Computed values

We ran MACE-MPA-0 (machine-learned potential) on Pb2SeTe (Pmc21) (+3% biaxial strain in the (100) plane, other dimensions held) and found that its energy relative to the unstrained cell is 9.972 meV/atom and its mean in-plane stress, positive in tension is 1.432 GPa.
We ran PBEsol on La2TaAsO8 (Cm) ((001)-plane biaxial strain: -1%) and found that its energy relative to the unstrained cell is 0.954 meV/atom and its mean in-plane stress, positive in tension is -1.072 GPa.
When MgSc2C2 (P-6m2) (+1% biaxial strain in the (0001) plane, other dimensions held) is calculated with PBE, the energy relative to the unstrained cell is 2.125 meV/atom and the mean in-plane stress, positive in tension is 2.318 GPa.
When AgCuIn4 (I422) (+2% uniaxial strain parallel to [001]) is calculated with vdW-DF-C09 (remark: doubtful), the energy relative to the unstrained cell is 1.244 meV/atom.